Calculated properties

r²SCAN ΔSCF predicts that the tin-sulfur pair (Sn(Hf)–S(O)) in monoclinic HfO2 (charge +2, on the O site with 3 Hf at 2.04 to 2.14 Å, atom: S with 1 O at 1.72 Å and 4 Hf at 2.48 to 3.30 Å, part of the defect) (remark: such values missed their lab check, which had only other elements) has a S 2p BE shift referenced to the sulfur-on-oxygen defect with charge 0 of 3.08 eV, a S 2p BE shift due to initial-state effects, relative to the S-on-O defect at q = 0 of 3.00 eV and a core-hole screening contribution to the S 2p binding-energy shift with respect to substitutional S_O with charge 0 of 0.08 eV.
r²SCAN ΔSCF predicts that the vacancy-vacancy pair (Vac(S)–Vac(S)) in cubic ZnS (charge +2, atom: S with 4 Zn at 2.26 to 2.42 Å, 3.8 Å from the defect) (remark: such values missed their lab check, which had only other elements) has a S 2p core-level binding energy shift from the defect-free crystal of 1.06 eV, an initial-state term of ΔE_B(S 2p) (defective minus perfect crystal) of 1.08 eV and a ΔE_B(S 2p) due to final-state effects (vs. the pristine host) of -0.02 eV.